First-principles data

[rSCAN] Hf4BN [Cmmm] (remark: doubtful: it includes the strain energy of another functional's geometry): E_form = -0.90 eV atom⁻¹
[DFT-PBEsol] Mg2Se3TeZn2 [Cm]: E_form = -0.74 eV atom⁻¹
[DFT-PBEsol] As8Ge4Mg3Zn [P1]: E_form = -0.19 eV atom⁻¹
[DFT-r2SCAN] Ba4BiSb3O10 [P1]: E_form = -2.20 eV atom⁻¹